{"compound": "antiperovskite Mn3NiN", "space_group": "Pm-3m", "method": "r2SCAN meta-GGA", "ρ [g/cm^3]": 6.75, "E_coh per atom [eV/atom]": 4.19, "density of states at the Fermi level [per eV per atom]": 0.555}
{"compound": "tetragonal Rh5AuGa4", "space_group": "P4/mmm", "method": "r2SCAN meta-GGA", "E_f [eV/atom]": -0.59}